First-principles data

Within HSE06, Sc2HfZr3Al6 (space group Imm2) (Imm2 order with 67% unlike pairs) (remark: doubtful: it includes the strain energy of another functional's geometry) is found to have an E_rel (reference: Imm2 ordering, 33% unlike pairs) of -8.092 meV atom⁻¹.